Computed values

| formula | symmetry | case | method | result |
|---|---|---|---|---|
| Co4PdNi | P-6m2 | - | PBEsol+SOC | density of electronic states g(E) within roughly 0.2 eV on either side of the Fermi level 0.805 states/eV per atom; largest single-site spin moment (m_max) 1.725 μ_B; maximum absolute local orbital moment 0.069 μ_B |
| (100) La2Pd2In surface | P4/mbm, tetragonal | 11.7 Å film | DFT (PBEsol) | density of electronic states g(E) within roughly 0.2 eV on either side of the Fermi level 0.710 states/eV per atom |
| Pd3Ge4 | R-3m, rhombohedral | - | DFT (PBEsol) | density of electronic states g(E) within roughly 0.2 eV on either side of the Fermi level 0.378 states/eV per atom; Hill shear modulus 29.65 GPa; modulus of elasticity (Hill average) 82.48 GPa; elastic stiffness c11 151.1 GPa; elastic stiffness c12 120.0 GPa; elastic stiffness c13 92.63 GPa |
| TiTaMo2 | Cmcm | - | DFT (r2SCAN) | density of electronic states g(E) within roughly 0.2 eV on either side of the Fermi level 1.242 states/eV per atom |
| Sc6Sb5Te | C2/m | (010) surface, 12.3 Å film | hybrid DFT (HSE06) | density of electronic states g(E) within roughly 0.2 eV on either side of the Fermi level 0.299 states/eV per atom |
| (11-20) CrV2MoN4 surface | P3m1, trigonal | 5.5 Å film | DFT (PBEsol) | density of electronic states g(E) within roughly 0.2 eV on either side of the Fermi level 0.702 states/eV per atom; near-EF spin polarization 0.05 %; largest single-site spin moment (m_max) 1.141 μ_B |
| (001) FeAl5 surface | Pmma, orthorhombic | 20.8 Å film | DFT (PBEsol) | density of electronic states g(E) within roughly 0.2 eV on either side of the Fermi level 0.451 states/eV per atom |
| (110) CsCl-type LaAg surface | - | 10.6 Å film | WC | density of electronic states g(E) within roughly 0.2 eV on either side of the Fermi level 1.168 states/eV per atom |
| SrCaAuAl | Amm2, orthorhombic | - | WC | density of electronic states g(E) within roughly 0.2 eV on either side of the Fermi level 0.842 states/eV per atom; average vF 4.141 10⁵ m/s |
| (101) Hf3RhCu2 surface | P4/mmm, tetragonal | 9.2 Å film | r2SCAN+SOC | density of electronic states g(E) within roughly 0.2 eV on either side of the Fermi level 0.973 states/eV per atom |
| BaRuP | P4/nmm | (101) surface, 7.4 Å film | DFT (r2SCAN) | density of electronic states g(E) within roughly 0.2 eV on either side of the Fermi level 0.587 states/eV per atom |
| YPt2GaSi | P4/nmm, tetragonal | - | BEEF-vdW | density of electronic states g(E) within roughly 0.2 eV on either side of the Fermi level 0.518 states/eV per atom |
| (101) RhAuIn4 surface | P4/mmm, tetragonal | 3.7 Å film | HSEsol | density of electronic states g(E) within roughly 0.2 eV on either side of the Fermi level 0.525 states/eV per atom |
| (010) NbW2Mo surface | Immm, orthorhombic | 4.5 Å film | hybrid DFT (HSE06) | density of electronic states g(E) within roughly 0.2 eV on either side of the Fermi level 0.851 states/eV per atom |
| SrAu3 | R-3m | (11-20) surface, 7.0 Å film | r2SCAN+SOC | density of electronic states g(E) within roughly 0.2 eV on either side of the Fermi level 0.219 states/eV per atom |
| (110) ordered Hf0.6Zr0.4C surface | I4/mmm, tetragonal | 9.3 Å film | hybrid DFT (HSE06) | density of electronic states g(E) within roughly 0.2 eV on either side of the Fermi level 0.104 states/eV per atom |